First-principles data

With r2SCAN, we obtain for hcp elemental barium (starting from the Cmcm structure) a N(E) within ~0.2 eV of EF of 1.628 states/eV per atom and an energy relative to bcc of 34.62 meV atom⁻¹.